Simulation summary

With rev-vdW-DF2, we obtain for the band of the O-H stretch of weakly hydrogen-bonded OH bonded to Si (the higher in wavenumber of 2 such; 2 modes per cell) at the reacting site after the step O-H* + HfCp2Me2 → O-Hf(C5H5)2Me* + CH4 on SiO2(101) (α-cristobalite, 4.9 single silanols/nm²) (1.6 nm² cell) (remark: not checked against measurements; the product may have lower forms) an infrared intensity (per cell, field normal to the surface) of 58 km/mol.